Simulation summary

At the WC level, Ag5Pd5Sn2 (space group Pmm2, no. 25) (Pmm2 site ordering, fraction of unlike pairs = 17%) (remark: doubtful: it includes the strain energy of another functional's geometry) shows an E_rel (reference: Pmmm ordering, 67% unlike pairs) of 9.784 meV/atom.

According to EAM (force field), Fe2Ni5Pd5 (space group Pmmm, no. 47) (Pmmm site ordering, fraction of unlike pairs = 33%) has an E_rel (reference: Pmmm ordering, 67% unlike pairs) of -12.53 meV/atom.